At the rVV10 level, a two-dimensional (2D) nanosheet of Cl1 H1 Lu1 (R-3m) (1 layer) shows a work function of 3.34 eV.

According to optB88-vdW, a (101)-oriented Ni4 Rh1 surface (I4/m) (9.0 Å film) has a work function of 4.51 eV.

According to hybrid DFT (HSE06), the (010) surface of IrPdGe2 (Pmn21) (11.1 Å film) has a work function of 4.66 eV.

At the HISS level, a (100)-oriented Nb1 Ni2 Si2 surface (I4/mmm) (7.2 Å film) shows a work function of 4.98 eV.

According to DFT (r2SCAN), a (001) surface slab of Ge3 Te4 (about 12 Å thick) has a work function of 4.85 eV.

According to DFT (r2SCAN), neutral V_Te in a sheet of ordered ZrSe1.5Te0.5 (36-atom cell) (remark: doubtful) has a work function of 4.85 eV.

According to HISS, a (0001)-oriented Mg4 Pd1 Zn2 surface (R-3m) (7.2 Å film) (remark: doubtful) has a work function of 3.46 eV.

According to r²SCAN+D3(BJ), a (100)-oriented Ge2 Pt7 Zr1 surface (I4/mmm) (8.0 Å film) has a work function of 4.93 eV.